Simulation summary

1. ligand dissociation step Al(CH$_{3}$CH(CH$_{2}$)CH$_{3}$)F_ads → AlF_ads + CH$_{3}$CH(CH$_{2}$)CH$_{3}$_ads on the Al-terminated RuAl(100) slab: harmonic transition-state theory on optB88-vdW//rev-vdW-DF2 (remark: the same calculation in rev-vdW-DF2 missed its lab check on barriers) log10(k$_{f}$/s⁻¹) at 200 °C 4.7, log10(k$_{f}$/s⁻¹) at 300 °C 6.1, log10(k$_{f}$/s⁻¹) at 400 °C 7.1, log10 of the backward rate constant in site⁻¹ s⁻¹ at 300 °C and unit coverages 8.0
2. single Ru adatom on Cu(111) with 0.25 ML Sn substituted into the top layer: PBEsol (remark: the same calculation in r2SCAN+rVV10 missed its lab check on metal adatoms; functionals disagree on its spin; the added element's arrangement is assumed) adatom binding energy relative to the free atom (negative = bound) -4.717 eV
3. amorphous In-Ga-Zn-O (In:Ga:Zn = 5:1:3), H atom (neighbours In at 1.85 Å (which has 5 O), In at 2.05 Å (5 O); nearest O at 2.83 and 2.91 Å) at an O vacancy holding one H (charge +1; as H on metal; the missing O was bonded to 3 In and 1 Zn; nearest metals In at 2.0 Å, In at 2.4 Å, In at 2.5 Å, Zn at 2.9 Å and In at 3.4 Å): r2SCAN (remark: such values missed their lab check, which had only other elements; a learned potential made the glass; the structure isn't a minimum in HSE06) ²H quadrupolar coupling constant (C_Q) 0.059 MHz, electric field gradient asymmetry parameter 0.13
4. (0001)-oriented β-Si$_{3}$N$_{4}$ covered by NH$_{2}$ and NH species at respective areal densities of 6.0 and 6.0 per nm², etch step (*N)ZrF3 + H2O(g) → *NH + ZrF3(OH)(g) (H2O breaking the last Zr-N back bond; once the site has reacted with 2 HF; Zr in place of the reacting Si atom; the site also has a dative bond to *NH2), periodic slab with a lateral area of 1.50 nm²: transition-state theory on RPBE//r2SCAN+rVV10 (remark: r2SCAN+rVV10 missed its lab check on barriers; the products lie above the transition state) decadic logarithm of the barrier-crossing frequency per vacant site in s⁻¹ from the gas at 1 Torr and 25 °C -10.2, decadic logarithm of the barrier-crossing frequency per vacant site in s⁻¹ from the gas at 1 Torr and 250 °C -5.3, decadic logarithm of the barrier-crossing frequency per vacant site in s⁻¹ from the gas at 1 Torr and 600 °C -2.7
5. amorphous In-Zn mixed oxide with a molar In-to-Zn ratio of 1:3, O atom (bonded to 1 In and 3 Zn; 3.61 Å from the defect) (the lower in shift of 2 such) at an O vacancy holding two H (charge +2; as one H on metal and a hydroxyl; the missing O was bonded to 1 In and 3 Zn; nearest metals Zn at 2.0 Å, Zn at 2.3 Å, Zn at 2.4 Å, In at 2.4 Å and Zn at 3.2 Å): r2SCAN (remark: not checked against measurements; a learned potential made the glass; without the cell's charged background, about 0.2 eV higher per unit of positive charge; with the core hole its sign may differ) initial-state contribution to the O 1s binding energy shift from the average over O atoms in the defect-free film 0.07 eV, defect-induced initial-state shift in the O 1s binding energy of the same atom 0.50 eV
6. solution reaction NH$_{3}$ + Sn(OH)$_{3}$(OSn(OH)$_{3}$) → Sn(OH)$_{3}$(NH$_{2}$) + Sn(OH)$_{4}$ (solvent: water), 1 M undissociated species in pure water, implicit solvent only: PBE0-D3(BJ)/SMD//B3LYP-D4 (remark: checked against only a few measurements) G(products) − G(reactants) at 25 °C 7.1 kJ mol⁻¹
7. a-InGaZnO$_{4}$ model prepared by cooling at 3 K/ps, Zn atom (bonded to 4 O; 3.62 Å from the defect) at an O vacancy (charge 0; the missing O was bonded to 2 Ga and 1 Zn; nearest metals Zn at 1.4 Å, Ga at 1.6 Å, Ga at 2.6 Å, Ga at 3.2 Å and Zn at 3.5 Å): HSE06 on r2SCAN geometries (remark: such values missed their lab check; a learned potential made the glass) nuclear quadrupole coupling constant C_Q of ⁶⁷Zn 9.6 MHz
8. amorphous In-Zn mixed oxide with a molar In-to-Zn ratio of 5:1, O atom (neighbours In at 2.15 Å (which has 6 O), In at 2.18 Å (5 O), In at 2.20 Å (4 O), In at 2.56 Å (6 O); 3.33 Å from the defect) at an O vacancy (charge +1; the missing O was bonded to 3 In; nearest metals In at 2.1 Å, In at 2.5 Å, In at 2.6 Å, In at 3.1 Å and In at 3.3 Å): LAK on r2SCAN geometries (remark: not checked against measurements; a learned potential made the glass; it may ionize in a larger cell; this form is never the stable one in HSE06) ¹⁷O a$_{iso}$ -77.0 MHz, smallest-magnitude principal value of the ¹⁷O hyperfine tensor -67.0 MHz, intermediate-magnitude principal component of the oxygen-17 hyperfine interaction -67.0 MHz, largest-magnitude principal value of the ¹⁷O hyperfine tensor -96.0 MHz
9. the reaction Ru(EtCp)(dmpd)* + O* → Ru(CH3C(CH2)CHC(CH2)CH2)(EtCp)* + OH* on Ru(10-15), dmpd: 2,4-dimethylpentadienyl: r2SCAN+rVV10//rev-vdW-DF2 (remark: the same calculation in rev-vdW-DF2 missed its lab check; the barrier may be too low, as DFT didn't follow the whole path; the barrier may be far too high, as the path may not begin at the reactant's lowest pose) energy barrier measured from the isolated adsorbed reactants 2.26 eV
10. reaction Rh(acac)3(g) + 9 H2O(g) → Rh(s) + 15 CO(g) + 39/2 H2(g), acac: acetylacetonate: RPBE//rev-vdW-DF2 (remark: this method missed its lab check, putting depositions too far uphill) reaction energy from total electronic energies 21.12 eV, free energy change of the reaction at 200 °C, 1 bar of each gas 0.47 eV, free energy change of the reaction at 300 °C, 1 bar of each gas -2.87 eV, free energy change of the reaction at 400 °C, 1 bar of each gas -6.24 eV
11. the gas-phase dissociative ionization e⁻ + CF2=CFCH=CH2 → CH2CHCCF2⁺ + F + 2 e⁻, parent molecule: 1,1,2-trifluoro-1,3-butadiene: ωB97M-V//ωB97X-D3(BJ) thermodynamic energy threshold E$_{thr}$ at 0 K 13.33 eV
12. monoclinic HfO2 (space group P21/c), Sr on Hf's site next to interstitial H, net spin 0 μB at charge +1 and 1 μB at charge 0: HSE06 (remark: one charge is never the lowest (negative U); such energies were too low in their lab check) vertical transition energy for radiative electron capture, initial charge state +1 0.44 eV
13. bare Mo(110), ordered monolayer of the carboxylic acid C9H18O2 (R-COOH → RCOO* + ½ H2, R = octyl), 4.09 molecules per nm², 2 per cell: rev-vdW-DF2 (remark: not checked against measurements) work function of the surface without the monolayer 4.84 eV
14. (2,4-dimethylpentadienyl)(ethylcyclopentadienyl)ruthenium adsorbed on Si(100)-(2×1), with one Cl on each dimer atom, non-dissociative adsorption, θ = 0.85 nm⁻²: r2SCAN+rVV10 (remark: the gap nearly closes, so it's sensitive to the cell and method) total Bader charge summed over the adsorbate atoms, net of nuclear charge 0.05 e, vacuum level shift upon adsorption -0.47 eV
15. (La, Al) co-substituted perovskite SrTiO$_{3}$ (1 La on Sr sites and 1 Al on Ti sites per 4 formula units), lowest arrangement found, (001) film clamped to the lattice of SrRuO3, space group P1, pseudocubic axes a ≤ b, single domain at 0 K and fixed strain: r2SCAN+rVV10 with PBEsol's Born charges and ε∞ (remark: this method missed its lab check; for one orientation of the dopants; the cell is polar, so this may be a frozen ferroelectric's response; omits the quantum motion that keeps real SrTiO3 non-polar) mean static dielectric constant ε$_{0}$ 185, static relative permittivity along the film normal 56.5, static k-value in the a direction 211, static dielectric constant along b 289, static dielectric constant along c 56.5
16. splitting of the Si–O linkage of Si(NH$_{2}$)(OH)$_{2}$-OSiH$_{3}$ (a molecular model of silicon oxynitride) by the F⁻ anion in aqueous media, 3 extra explicit H2O, [etchant] = 1 M, associative pathway: LC-ωPBE-D3(BJ)/SMD//B3LYP-D4 (remark: this method missed its lab check; the change with temperature is unreliable) log10 of the pseudo-first-order Eyring rate constant per bond in s⁻¹ at 80 °C and 1 mol/L etchant 0.6